Calculated properties

With LDA, we obtain for CaLaS2 (space group R-3m) a density of electronic states g(E) within roughly 0.2 eV on either side of the Fermi level of 0.377 states/eV per atom and an average electron speed at the Fermi level of 5.799 10⁵ m/s.
With r2SCAN+rVV10, we obtain for WRuCoPt (space group Pmmm) a density of electronic states g(E) within roughly 0.2 eV on either side of the Fermi level of 0.497 states/eV per atom, an average electron speed at the Fermi level of 4.423 10⁵ m/s, a spin polarization P close to the Fermi level of 12.80 % and a largest single-site spin moment (m_max) of 1.427 Bohr magnetons.
Calculations on PtSi4C4Sn (space group P3m1) ((11-20) plane strained biaxially by +1.5%, remaining dimensions unchanged) with PBEsol yield a density of electronic states g(E) within roughly 0.2 eV on either side of the Fermi level of 0.153 states/eV per atom, a strain energy of 7.802 meV per atom and a direction-averaged in-plane stress σip (positive for tension) of 6.484 GPa.
With WC, we obtain for YLa2O3 (space group P-3m1) (ε_biax = +2.4% in the (0001) plane) a density of electronic states g(E) within roughly 0.2 eV on either side of the Fermi level of 0.447 states/eV per atom.
Calculations on PbSc2Sb (space group R-3m) with r2SCAN+rVV10 yield a density of electronic states g(E) within roughly 0.2 eV on either side of the Fermi level of 0.428 states/eV per atom and an average electron speed at the Fermi level of 5.417 10⁵ m/s.
With WC, we obtain for Nb2TaZrGe2 (space group P4mm) a density of electronic states g(E) within roughly 0.2 eV on either side of the Fermi level of 0.419 states/eV per atom.
With MS2, we obtain for AlW (space group Fd-3m) a density of electronic states g(E) within roughly 0.2 eV on either side of the Fermi level of 0.254 states/eV per atom and an average electron speed at the Fermi level of 4.771 10⁵ m/s.
Calculations on ZrCo2Ge2 (space group I4/mmm) with HSE03 yield a density of electronic states g(E) within roughly 0.2 eV on either side of the Fermi level of 0.357 states/eV per atom, a GH of 100.8 GPa, a Hill-averaged Young's modulus of 254.9 GPa, an elastic modulus C11 of 294.6 GPa, an elastic modulus C12 of 123.8 GPa and an elastic modulus C13 of 119.0 GPa.
Calculations on Cu2NiFe (space group I-4m2) with LAK yield a density of electronic states g(E) within roughly 0.2 eV on either side of the Fermi level of 0.523 states/eV per atom, an average electron speed at the Fermi level of 3.926 10⁵ m/s, a spin polarization P close to the Fermi level of -50.09 % and a largest single-site spin moment (m_max) of 3.269 Bohr magnetons.
Calculations on AgPd3Ti2 (space group P4mm) (lattice fixed to that of Hf2Pd3Ag) with rev-vdW-DF2 yield a density of electronic states g(E) within roughly 0.2 eV on either side of the Fermi level of 0.512 states/eV per atom.
Calculations on Pt2TaS3Se3 (space group P3m1) (uniaxial strain ε = -1.6% along [1-100]) with HSE12s yield a density of electronic states g(E) within roughly 0.2 eV on either side of the Fermi level of 0.194 states/eV per atom.
Calculations on NbW2VC4 (space group Cmmm) with r2SCAN yield a density of electronic states g(E) within roughly 0.2 eV on either side of the Fermi level of 0.469 states/eV per atom.
With r2SCAN+SOC, we obtain for HgPtTi (space group P4/nmm) a density of electronic states g(E) within roughly 0.2 eV on either side of the Fermi level of 0.783 states/eV per atom.
Calculations on L12 Cu3Pd with rSCAN yield a density of electronic states g(E) within roughly 0.2 eV on either side of the Fermi level of 0.363 states/eV per atom and an average electron speed at the Fermi level of 7.308 10⁵ m/s.
With HSE06, we obtain for Ga3AuCa2 (space group Cm) (uniaxial strain ε = -1.6% along [001]) a density of electronic states g(E) within roughly 0.2 eV on either side of the Fermi level of 0.300 states/eV per atom, a strain energy of 1.418 meV per atom and an applied uniaxial stress (σ > 0 for tension) of -1.431 GPa.
Calculations on beta-GaCo (uniaxial strain ε = +1% along [001]) with LAK (remark: doubtful: the average over energy may be far from the value at the Fermi level itself, and can even change the other way) yield a density of electronic states g(E) within roughly 0.2 eV on either side of the Fermi level of 0.585 states/eV per atom and an average electron speed at the Fermi level of 2.438 10⁵ m/s.